Ba2WO3F4 in #9, Pm_Ba center, Wyckoff position 4a (0, 0.12, 0) by r2SCAN with HSE06 band edges (remark: further charges may be stable) -> emission width at 300 K (hole capture at charge 0) 0.72 eV
Sr3SbBO3 in #194, O_Sb center by r2SCAN with HSE06 band edges -> unpaired electrons (charge +1) 0.00, unpaired electrons (charge 0) 1, unpaired electrons (charge -1) 0.00
HfZrO4 in P4/nbm, (100) surface, ending in 2 O over HfZr, from the bulk band edges by HSE -> ionization potential 9.0 eV
Se0.938Fe0.062O2 in #135, substitutionally disordered alloy by HSE (remark: The cell didn't keep the structure that is given, since its atoms moved up to 1.2 Å from their sites and it was strained by 5%, so its values are those of a distorted form) -> computed band gap 1.8 eV
La2WO6 in #31, N_O center, Wyckoff position 2a (0, 0.45, 0.54) by HSE -> transition level above valence band (+3/+2) 1.02 eV, transition level below conduction band (+3/+2) 3.32 eV
bixbyite scandium(III) oxide, N diffusing interstitially, q=-3 by HSE (remark: In r2SCAN a form with the displaced host atom further from the guest, or the host further rearranged, lies up to 0.3 eV below the lowest compact form) -> migration barrier (in all three dimensions) 2.27 eV
Gd2Tl in P63/mmc, (0001) surface, ending in GdTl over Gd and, on the other side, ending in Gd over GdTl by r²SCAN -> mean surface energy 1.01 J/m², mean tensile surface stress averaged over directions 0.9 N/m
D023-ZrGa3 in I4/mmm, neutral Ga vacancy, site 4e at 0 0 0.38, Ga-rich by r²SCAN -> formation energy 0.9 eV